Computed values

Task: estimate the DFT (PBEsol) result for Al on Ti's site in a stack of monoclinic ZrO2(010) between TiN(001) electrodes with 5.5 more O per nm² (1.0 Å from the electrode's outer plane at interface 1, at a site bonded to 5 N + 1 O, 9.2×10¹³ per cm²) (remark: one site in one model; the defect moves or rebonds away from this site; not checked against measurements).
Answer: formation energy at the electrode's Fermi level (against fcc Al and hcp Ti) 1.77 eV

Task: estimate the r2SCAN+rVV10 result for Cu(110) slab, initially bare, with S surface coverage of 16.7 atoms per square nanometre (A = 0.72 nm² per surface cell) (remark: a rebuilt layer, which a real surface needn't reach; this method missed its lab check on level shifts).
Answer: work function 5.37 eV and change in work function from the unmodified surface 0.83 eV

Task: estimate the DFT (r2SCAN) result for an O atom (bonded to 1 Ga and 3 Zn; 3.51 Å from the defect) at an O vacancy (charge +2; the missing O was bonded to 1 In, 1 Ga and 1 Zn; nearest metals Zn at 2.2 Å, Ga at 2.5 Å, In at 2.7 Å, Ga at 3.2 Å and In at 3.4 Å) in amorphous phase of InGaZnO4 (3 K/ps quench) (remark: such values missed their lab check; a learned potential made the glass).
Answer: quadrupole coupling C_Q of ¹⁷O 1.52 MHz and field-gradient asymmetry η 0.65

Task: estimate the ωB97M-V//PBE0-D3(BJ) result for the gas-phase reaction ZrCl3(NEtMe) → ZrHCl3 + MeN=CHMe (remark: not checked against measurements).
Answer: reaction enthalpy at 298 K 212.8 kJ/mol, Gibbs energy of reaction at 298 K and 1 bar 164 kJ/mol, Gibbs energy of reaction at 500 K and 1 bar 127 kJ/mol and Gibbs energy of reaction at 700 K and 1 bar 91 kJ/mol

Task: estimate the hybrid DFT (HSE06) result for Re on the Al site (ReAl) in aluminium nitride (remark: spin-orbit coupling matters here, and is left out; less sure for a partly filled d or f shell; the host's gap may be too narrow).
Answer: transition level above valence band (+3/+2) 0.62 eV, transition level below conduction band (+3/+2) 4.98 eV, transition level above valence band (+2/+1) 2.31 eV, transition level below conduction band (+2/+1) 3.29 eV, transition level above valence band (+1/0) 3.21 eV and transition level below conduction band (+1/0) 2.39 eV

Task: estimate the DFT (r2SCAN) result for the H-H pair (H_i–H_i) in monoclinic zirconium(IV) oxide [No. 14] (global-minimum configuration found for each charge state) (remark: the pair may not be bound; not checked against measurements).
Answer: relaxation volume (charge +2, Fermi level at the valence band top) -0.9 Å³, relaxation volume (charge +2, Fermi level at the conduction band bottom) -0.6 Å³, slope of the formation energy with tensile biaxial strain in the (001) plane (charge +2, Fermi level at the valence band top) -69 meV/% and slope of the formation energy with tensile strain under uniaxial stress along [100] (charge +2, Fermi level at the valence band top) 61 meV/%

Task: estimate the r2SCAN-D4//ωB97X-D3(BJ) result for gaseous Rh(OAc) (name: (acetato)rhodium) (remark: not checked against measurements; a ground state's spin is unsure).
Answer: adiabatic electron affinity 1.06 eV and anion vertical detachment energy 1.46 eV

Q: What does HSE06 (relaxed in HSE06) give for substitutional N at the O site in a-InGaZnO with In:Ga:Zn = 10:1:1 (replacing O that was bonded to In at 2.11, 2.18, 2.20 and 2.44 Å, Fermi energy at the conduction band edge, with respect to ½N2 and ½O2) (remark: a learned potential made the glass; not checked against measurements, and a related check on crystals missed; one site in one model)?
A: The formation energy (charge +1) is 4.56 eV, the formation energy (charge 0) is 4.66 eV and the formation energy (charge -1) is 4.23 eV.

Q: What does hybrid DFT (HSE06) give for a Li interstitial defect (Li_i) in carbon [No. 227] (remark: this charge state isn't settled)?
A: The distance from the Li atom to its nearest neighbour, C (charge -1) is 1.61 Å.

Q: What does optB88-vdW//rev-vdW-DF2 give for the step Ni(CH3C(O)CHC(CH2)O)* → Ni* + CH3C(O)CHC(CH2)O* on the (111) face of NiSi, Ni/Si-terminated (remark: the same calculation in rev-vdW-DF2 missed its lab check)?
A: The activation barrier from the adsorbed reactant is 0.75 eV.

Task: estimate the transition-state theory on optB88-vdW//r2SCAN+rVV10 result for HfCl4 adsorbed on a full inhibitor layer of butylamine (bound by BuNH2 + OH* → C4H10N* + H2O; 4.2 per nm²), less one molecule per cell, on a-HfO2 with an OH site density of 6.7 sites/nm² (slab cell with a surface area of 1.19 nm²) (remark: not checked against measurements; one patch of a glass that a learned potential made; with estimated vibrations).
Answer: Arrhenius activation energy of molecular desorption (250 °C) 1.91 eV, log10 of the rate constant of molecular desorption in s⁻¹ (150 °C) -5.6, log10 of the rate constant of molecular desorption in s⁻¹ (250 °C) -1.2 and log10 of the rate constant of molecular desorption in s⁻¹ (350 °C) 1.7

Q: What does harmonic transition-state theory on rev-vdW-DF2 give for the reaction MoO2Cl2* + Al* → MoO2Cl* + AlCl* on Mo(110) (remark: this method missed its lab check on barriers; the barrier may be too low, as DFT didn't follow the whole path)?
A: The log10 of the forward rate constant in s⁻¹ (200 °C, per site at unit coverages) is 4.7, the log10 of the forward rate constant in s⁻¹ (300 °C, per site at unit coverages) is 6.1, the log10 of the forward rate constant in s⁻¹ (400 °C, per site at unit coverages) is 7.1 and the log10 of the backward rate constant in s⁻¹ (300 °C, per site at unit coverages) is 5.0.